First-principles data

formula, case, functional, remark, decadic logarithm of the reactive sticking coefficient at 300 °C in the absence of blocking by the layer
the reaction CH3CH2I* → CH3CHI* + H* on Mo(110) precovered with 10.7 O per nm², 1.12 nm² cell, harmonic transition-state theory on RPBE//rev-vdW-DF2, "the layer has a lower arrangement that the search missed; the layer rearranges into a higher form than its reference, and a lower one may exist; any barrier to entering the layer is left out; further bonds break past the saddle", -14.8